DFT results

According to HSE06-D3(BJ)//r2SCAN+rVV10, an inhibitor layer of (tert-butyl)(dimethylamino)dimethylsilane (bound by SiMe2(tBu)(NMe2) + H* → SiC6H15* + C2H7N) on a-Al$_2$O$_3$ with an OH site density of 7.2 sites/nm² (surface cell area 1.11 nm²) (remark: r2SCAN+rVV10 missed its lab check on layers' densities and losses; one patch of a glass that a learned potential made; the slab has a lower form; this layer may not form) has a number of molecules per unit area at saturation (until sites run out or further molecules gain over 0.6 eV less than the first) of 1.8 molecules per nm². At the rev-vdW-DF2//r2SCAN+rVV10 level, an inhibitor layer of ethanol (bound by EtOH → C2H5O* + H*, opening a bond of the surface) on methylated amorphous SiO2 (a model of SiOCH), with 2.8 Si-CH3 and 1.4 OH per nm² (1.45 nm² cell) (remark: r2SCAN+rVV10 missed its lab check on layers' densities and losses; one patch of a glass that a learned potential made; sensitive to the site; the slab may have a lower form; this layer may not form) shows a number of molecules per unit area at saturation (until sites run out or further molecules gain over 0.8 eV less than the first) of 3.4 molecules per nm².